With r²SCAN on r²SCAN+rVV10 geometries, we obtain for 2H-WSe2:As (P63/mmc, 6.25% Se-site substitution, [As] = 2.0×10²¹ cm⁻³) (ordered uncharged dopants in a bulk layered crystal, r2SCAN+rVV10-optimized lattice of the undoped material, spin-orbit effects ignored) (remark: the same calculation in HSE06 missed its lab check) a calculated change in the band gap (undoped host with as many holes in jellium) of 0.015 eV.
With LAK on r²SCAN geometries, we obtain for InGaZnO4 (space group R3m) doped with 3.1×10²¹ cm⁻³ Lu on 25% of the Zn sites (crystal with separate Ga and Zn layers, neutral dopants in a periodic supercell, undoped r2SCAN lattice parameters, without SOC) (remark: the same calculation in HSE06 missed its lab check) a calculated change in the band gap (undoped host with as many electrons in jellium) of 0.034 eV, a rise of the absorption edge (undoped host with as many electrons in jellium) of 2.003 eV, an optical effective mass (undoped host with as many electrons in jellium) of 0.644 m_e and a unscreened plasma energy (undoped host with as many electrons in jellium) of 2.56 eV.
With LAK on r²SCAN geometries, we obtain for ZnO in the P63mc structure containing 8.8×10²⁰ aluminum impurities per cubic centimeter on 2.08% of the zinc lattice positions (periodic charge-neutral doping, pristine r2SCAN lattice constants, SOC not included) (remark: the same calculation in HSE06 missed its lab check) a calculated change in the band gap (undoped host with as many electrons in jellium) of -0.006 eV, a rise of the absorption edge (undoped host with as many electrons in jellium) of 1.136 eV, an optical effective mass (undoped host with as many electrons in jellium) of 0.438 m_e and a unscreened plasma energy (undoped host with as many electrons in jellium) of 1.67 eV.
With DFT (r2SCAN), we obtain for InP (F-43m) with Sn on 3.7% of the In sites (7.3×10²⁰ cm⁻³) (periodic array of neutral dopants, at the undoped r2SCAN+rVV10 lattice, no spin-orbit coupling) (remark: the same calculation in HSE06 missed its lab check) a calculated change in the band gap (undoped host with as many electrons in jellium) of -0.011 eV.
With LAK on r²SCAN geometries, we obtain for Ga-site-doped GaN (P63mc, [Sn]/([Sn]+[Ga]) = 2.78%, N_Sn = 1.2×10²¹ cm⁻³) (periodic charge-neutral doping, pristine r2SCAN lattice constants, SOC not included) (remark: the same calculation in HSE06 missed its lab check) a calculated change in the band gap (undoped host with as many electrons in jellium) of -0.022 eV, a rise of the absorption edge (undoped host with as many electrons in jellium) of 1.471 eV, an optical effective mass (undoped host with as many electrons in jellium) of 0.459 m_e and a unscreened plasma energy (undoped host with as many electrons in jellium) of 1.91 eV.
Calculations on 3C-SiC (F-43m) with Al on 3.7% of the Si sites (1.8×10²¹ cm⁻³) (periodic array of neutral dopants, at the undoped r2SCAN lattice, no spin-orbit coupling) with HSE06 on r²SCAN geometries (remark: this method missed its lab check) yield a calculated change in the band gap (undoped host with as many holes in jellium) of -0.016 eV, an optical effective mass (undoped host with as many holes in jellium) of 0.676 m_e and a unscreened plasma energy (undoped host with as many holes in jellium) of 1.91 eV.
With LAK on r²SCAN geometries, we obtain for Sn-doped In2O3 (Ia-3, 9.5×10²⁰ cm⁻³, 3.12% of In sites substituted) (neutral dopant in a periodic supercell, site coordinated by 6 O, undoped r2SCAN lattice parameters, site symmetry -3, without SOC) (remark: the same calculation in HSE06 missed its lab check; another form is close in energy, and other methods may prefer it) a calculated change in the band gap (undoped host with as many electrons in jellium) of -0.006 eV, a rise of the absorption edge (undoped host with as many electrons in jellium) of 1.180 eV, an optical effective mass (undoped host with as many electrons in jellium) of 0.392 m_e and a unscreened plasma energy (undoped host with as many electrons in jellium) of 1.83 eV.
With TASK on r²SCAN geometries, we obtain for B-substituted Si3Ge (P-4m2, 12.5% of the Ge sublattice, dopant concentration 1.5×10²¹ cm⁻³) (neutral dopants arranged periodically in an ordered alloy, fixed undoped r2SCAN cell, without spin-orbit interaction) (remark: the same calculation in HSE06 missed its lab check) a calculated change in the band gap (undoped host with as many holes in jellium) of 0.034 eV, an optical effective mass (undoped host with as many holes in jellium) of 0.345 m_e and a unscreened plasma energy (undoped host with as many holes in jellium) of 2.45 eV.